First-principles data

Crystal  Symmetry  Theory  Cell volume per atom [Å³/atom]
triclinic Cd2N2Se3S3  #1  HSE06+D3(BJ)  18.7